When CaRu₂O₆ (calcium ruthenium oxide) (P3̄1m) is calculated with PBEsol+DMFT, the calculated band gap is 0.00 eV. We ran DFT (PBEsol) on V₄CN₃ (Pmm2) and found that its calculated band gap is 0.00 eV. When Sc2SiGeO7 (Cm) (-2.25% biaxial strain in the (001) plane) is calculated with MN12-SX, the calculated band gap is 6.82 eV. When InAl3P4 (I4/mmm) is calculated with r2SCAN meta-GGA, the calculated band gap is 0.00 eV. We ran HSE06 hybrid DFT on the Mg-Hf-Ni compound MgHfNi₂ (Fm3̄m) and found that its calculated band gap is 0.00 eV. We ran DFT-LDA on Sr2MgS3 (P-3m1) and found that its calculated band gap is 2.17 eV. When MgZr2Ta (Cmmm) is calculated with r2SCAN meta-GGA, the calculated band gap is 0.00 eV. When the Ti-Co-Ga compound TiCo₄Ga (F4̄3m) is calculated with r2SCAN meta-GGA (remark: doubtful), the calculated band gap is 0.00 eV.